Computed values

Calculations on the reaction Mo(CO)6 → MoC6O6* (in which its C bonds to the surface's O) on monoclinic HfO2(001) after amination to coverages of 3.8 nm⁻² bridging NH2 and 3.8 nm⁻² bridging OH (1.06 nm² periodic slab model) with r²SCAN+rVV10 (remark: the slab has a lower form) yield a bond distance of the new C-O bond in the final state of 1.41 Å.
With r²SCAN+rVV10, we obtain for the reaction Ru(dmbd)(CO)3 → RuC9H10O3* (in which the surface's O-H bond parts; Ru(dmbd)(CO)3 = tricarbonyl(2,3-dimethylbutadiene)ruthenium) on La2O3(0001) (hexagonal, hydroxylated, 10.0 OH/nm²) (1.20 nm² periodic slab model) (remark: the slab has a lower form; the surface has many forms, and lower ones may exist) a bond distance of the new C-O bond in the final state of 1.33 Å.